InP (F$\bar{4}$3m, No. 216), full screw dislocation, Burgers vector 1/2⟨110⟩, line along ⟨110⟩, core structure: glide set, reconstructed with a double period, dipole array with cores 20 Å apart
functional: HSE06 on r2SCAN geometries
remark: not checked against measurements
line energy (core and elastic parts): 0.689 eV/Å

AlAs (F$\bar{4}$3m, No. 216), Cu in an interstitial site at the As core of the perfect 60° dislocation, Burgers vector 1/2⟨110⟩, line along ⟨110⟩, glide plane (111), core structure: glide set, with a 5/7 ring and a single period, one defect per 16.1 Å of line
functional: HSE06 on r2SCAN geometries
remark: not checked against measurements
most stable charge state (at the core, Fermi level at mid-gap): 1 e
most stable charge state (in the bulk, Fermi level at mid-gap): 1 e

amorphous InGaZnO$_4$ surface at a coverage of 6.9 OH per nm², surface O atom (bonded to Ga and In, and to Sn of the adsorbate; 0.4 Å below the adsorbate-free surface's top heavy atom) beside the adsorbed product of the step O-H* + O-Sn(NMe2)3* → (O)2Sn(NMe2)2* + HNMe2 (earlier: Sn(NMe2)4 binds at O-H and loses NMe2 as HNMe2), adsorbed at a surface density of 0.86 × 10¹⁴ per cm²
functional: r2SCAN+rVV10
remark: one small patch, and a learned potential made the glass; the surface is metastable, as it has a lower form; the product may have lower forms
bond length O-Ga: 1.92 Å
bond length O-In: 2.08 Å
bond length O-Sn (to the adsorbate): 2.05 Å

HfO$_4$Si (I4$_1$/amd, No. 141), Ge on the Hf site ($\mathrm{Ge_{Hf}}$), μ$_{tot}$(q = -1) = 1 μB, μ$_{tot}$(q = -2) = 0 μB
functional: HSE06
remark: one charge is never the lowest (negative U)
mass-weighted displacement ΔQ between the charge states (-1/-2): 3.13 amu^½ Å
largest displacement of an atom between the charge states (-1/-2): 0.24 Å

Si-I, substitutional C dopant paired with a substitutional Te dopant ($\mathrm{C_{Si}}$–$\mathrm{Te_{Si}}$), charge +1, spin 1/2, about C3v symmetry, nucleus: Si with 4 Si at 2.35 to 2.36 Å, 3.35 Å from the atom with the most spin, mean of 3 alike
functional: HSE06
remark: sensitive to the k-mesh; the isotropic part lacks core polarization
principal ²⁹Si hyperfine value (smallest in size): -23.9 MHz
principal ²⁹Si hyperfine value (middle in size): -24.8 MHz
principal ²⁹Si hyperfine value (largest in size): -36.3 MHz

Ge-I, substitutional Sb dopant paired with a substitutional Si dopant ($\mathrm{Sb_{Ge}}$–$\mathrm{Si_{Ge}}$), at the measured lattice, charge +1, C3v symmetry, local vibrational mode: the 2nd highest of 2, mainly a stretch of Sb-Si
functional: r2SCAN
harmonic wavenumber: 356 cm-1
harmonic wavenumber (64-site cell, one k-point): 358 cm-1
harmonic wavenumber (³⁰Si in place of ²⁸Si at the defect's Si): 346 cm-1

amorphous In-Ga-Zn oxide (In:Ga:Zn = 2:1:2), In atom (bonded to 5 O; 3.96 Å from the defect) at an O vacancy (charge 0; the missing O was bonded to 2 In and 2 Ga; nearest metals In at 1.9 Å, Ga at 2.1 Å, Ga at 2.2 Å, In at 2.4 Å and Zn at 2.9 Å)
functional: r2SCAN
remark: such values missed their lab check, which had only other elements; a learned potential made the glass; it may ionize in a larger cell
quadrupole coupling C_Q of ¹¹⁵In: 180 MHz
field-gradient asymmetry η: 0.69

Al$_3$Nb (I4/mmm, No. 139), In diffusing by the vacancy mechanism, substitutional on the Al site, paired with V_Al
functional: r2SCAN
remark: this method missed its lab check
activation energy of diffusion at a fixed vacancy concentration: 0.87 eV

interstitial Ca solute atom in amorphous Si:H with c_H = 10 at.%, q = +1, ensemble mean over amorphous models, lowest-energy site in each
functional: r2SCAN
remark: this method missed its lab check; a learned potential made the glass; charge or spin leaves the guest in some cells
distance from Ca to its nearest atom: 2.55 Å

Pt(MeCp)Me3 adsorbed on hydroxylated bixbyite In2O3(111), with 3.4 bridging OH per nm², associative (non-dissociative) adsorption at 0.56 nm⁻²
functional: HSE06-D3//r2SCAN+rVV10
remark: not checked against measurements
adsorption energy (negative if bound): -1.09 eV

fluorinated ($\bar{1}$11) facet of m-HfO$_2$ (θ_F = 18.3 nm⁻²), surface F atom (bonded to 2 Hf; 0.3 Å below the adsorbate-free surface's top heavy atom; one of 2 alike) beside intact adsorbed Hf(NEtMe)4, adsorbed at a surface density of 0.76 × 10¹⁴ per cm²
functional: r2SCAN on r2SCAN+rVV10 geometries
remark: the surface is metastable, as it has a lower form; a bond of the surface opens
Bader charge of F (ground state): -0.75 e
Bader charge of F (with the core hole, counting its charge): -0.01 e
range of the initial-state F 1s shifts over the like atoms (highest less lowest): 0.29 eV

amorphous In-Ga-Zn oxide (In:Ga:Zn = 4:1:1), mean spectrum of 8 random O atoms, defect-free, quenched sample 5, 1 eV broadening, energy scale calibrated to ZnO's measured peak
functional: r2SCAN with a full core hole
remark: such values missed their lab check; a learned potential made the glass
onset of the O K-edge absorption (where the cross-section reaches 0.25 Mb): 531.65 eV
centroid of the O K-edge absorption (over 528 to 548 eV): 538.31 eV
peak energy of the O K-edge absorption (1st of 2 peaks): 533.6 eV
peak energy of the O K-edge absorption (2nd of 2 peaks): 539.0 eV

reaction Zr(CH3)2(Cp)* → Zr(CH3)2* + (Cp)* on Si-terminated ZrSi2(021) (axes c < a < b)
functional: harmonic transition-state theory on optB88-vdW//rev-vdW-DF2
remark: the same calculation in rev-vdW-DF2 missed its lab check on barriers; only an estimate, as no saddle converged
log10 of the forward rate constant in s⁻¹ (200 °C): -7.4
log10 of the forward rate constant in s⁻¹ (300 °C): -3.8
log10 of the forward rate constant in s⁻¹ (400 °C): -1.3
log10 of the backward rate constant in s⁻¹ (300 °C, per site at unit coverages): 2.1

elementary step chd* → cyclo[CH$_2$CHCHCHCHCH]* + H* on Mo(110) with coadsorbed PF$_3$ at 3.6 per nm², 1.12 nm² cell, chd: 1,3-cyclohexadiene
functional: harmonic transition-state theory on optB88-vdW//rev-vdW-DF2
remark: the same calculation in rev-vdW-DF2 missed its lab check on clean surfaces' barriers; any barrier to entering the layer is left out; may be too fast, as any rise to the separated fragments isn't counted
log10 of the reaction probability per collision from the gas (300 °C, if the layer doesn't block it): 0.0

anatase (O$_2$Ti), Ni on the Ti site ($\mathrm{Ni_{Ti}}$), charge +1, spin 1/2, about Cs symmetry, nucleus: Ti with 6 O at 1.93 to 1.98 Å, 5.55 Å from the atom with the most spin
functional: r2SCAN on HSE06 geometries
remark: not checked against measurements; a lower, rearranged state exists
quadrupole coupling eQVzz/h of ⁴⁷Ti: 7.91 MHz

amorphous Si$_{44}$O$_{66}$ (SiOₓ, x = 1.5), one HF molecule, at one cell's bottleneck, in a ring of 7 Si and 7 O atoms, centred 2.33 Å from the nearest atom of the undisturbed glass, closest contact H to O 1.53 Å
functional: r2SCAN+rVV10
remark: not checked against measurements; the glass is a bond-switching model
barrier to permeation (highest point of the easiest path through the glass, relative to the free gas): 0.06 eV
barrier to diffusion (highest point of the easiest path through the glass, relative to the lowest site): 0.69 eV
zero-point correction to the barrier to permeation: 0.08 eV

amorphous 1:1:2 indium-gallium-zinc oxide, O atom (bonded to 2 In and 2 Zn; to 2 In and 1 Zn without the defect; 3.17 Å from the defect) at an O vacancy holding one H (charge -1; as H on metal; the missing O was bonded to 1 In, 1 Ga and 2 Zn; nearest metals In at 1.6 Å, Ga at 1.6 Å, Zn at 2.5 Å, Ga at 2.9 Å and Zn at 2.9 Å)
functional: HSE06 on r2SCAN geometries
remark: such values missed their lab check; a learned potential made the glass; metals trap two of the electrons, and in HSE06 such forms are almost never as stable as charge +1
quadrupole coupling C_Q of ¹⁷O: -3.26 MHz

bare Cu(111) surface, N atom (bonded to 2 C and Zr; N-C 1.45 Å, N-Zr 2.08 Å) of intact adsorbed Zr(NMe2)4, adsorbed at a surface density of 0.67 × 10¹⁴ per cm²
functional: RPBE ΔSCF on r2SCAN+rVV10 geometries
remark: its lab check passed, but had no case like this; the hole is probably overscreened in this small cell; a charge-transfer final state, so the main line may lie higher
core-level N 1s binding energy (from the Fermi level, calibrated to one measured line): 397.99 eV

splitting of Si(CH$_3$)(OH)$_2$–OSiH$_3$ (a cluster mimicking low-k organosilica) at the Si–O bond by HF under aqueous conditions, 4 additional explicit water molecules, 1 M etchant, associative mechanism
functional: r2SCAN-D4/SMD//B3LYP-D4
remark: this method missed its lab check; in ωB97M-V/SMD it lies below a neighboring minimum, so is no barrier from that side
Gibbs energy of the second transition state relative to the separated reactants (H transfer, 25 °C): 45.3 kJ/mol
Gibbs energy of the third transition state relative to the separated reactants (Si-O breaks, 25 °C): 48.2 kJ/mol

aqueous-phase scission of the silicon–oxygen bond in Si(OH)$_2$F-OSiH$_3$ (a molecular model for SiO$_2$) by H$_3$PO$_4$, associative alternative to the lowest reaction path identified, at 1 M etchant with 6 more explicit waters
functional: r2SCAN-D4/SMD//B3LYP-D4
remark: this method missed its lab check
Gibbs energy barrier at 25 °C (largest rise from the reactants or any minimum reached first): 61.8 kJ/mol

Fd-3m Si_(1−x)Mn_x with x = 0.781% (3.9×10²⁰ substitutional Mn atoms per cm³), periodic dopants in the neutral charge state, lattice vectors of the r2SCAN-relaxed undoped host, spin-orbit effects omitted
functional: TASK on r2SCAN geometries
remark: not checked against measurements; its carriers are neither clearly free nor bound; the valence band edge is ill-defined
calculated mean energy of the second-lowest majority-spin impurity band in the gap (above the valence band edge): 0.42 eV
calculated bottom of the second-lowest majority-spin impurity band in the gap (above the valence band edge): 0.23 eV
calculated top of the second-lowest majority-spin impurity band in the gap (above the valence band edge): 0.61 eV
filling of the second-lowest majority-spin impurity band in the gap: 4 %
share on Mn of the second-lowest majority-spin impurity band in the gap: 24 %
share on Mn's neighbors of the second-lowest majority-spin impurity band in the gap: 26 %

bulk InSb (F-43m) in which 1.56% of the antimony sites are occupied by sulfur (impurity density 2.3×10²⁰ cm⁻³), host at its undoped r2SCAN+rVV10 lattice constants, with regularly spaced neutral dopants
functional: r2SCAN
remark: the same calculation in HSE06 missed its lab check
change from spin-orbit coupling in the optical effective mass (undoped host with as many electrons in rigid bands): 0.0 %

one iridium atom adsorbed on a 1T-phase SnS$_2$ monolayer
functional: transition-state theory on PBEsol
remark: the same calculation in r2SCAN+rVV10 missed its lab check on barriers; the prefactor is assumed, and may be tenfold off
rate per path of hopping in the easiest direction (25 °C): 3e-26 s⁻¹
rate per path of hopping in the easiest direction (100 °C): 1.9e-18 s⁻¹
rate per path of hopping in the easiest direction (250 °C): 1.6e-09 s⁻¹
rate per path of hopping in the easiest direction (400 °C): 0.00015 s⁻¹

polar orthorhombic (Pca21) HfO$_2$ with Y on 6.25% of the cation sites and compensating vacancies on 1.56% of the O sites, ε$_{xx}$ = ε$_{yy}$ = +1% referred to the polar phase's (111) plane, this phase's own lowest-energy orientation, one SQS realization, Hf$_{30}$Y$_2$O$_{63}$
functional: PBEsol
remark: not checked against measurements
shortest edge of the pseudocubic cell: 5.054 Å
middle edge of the pseudocubic cell: 5.091 Å
longest edge of the pseudocubic cell: 5.259 Å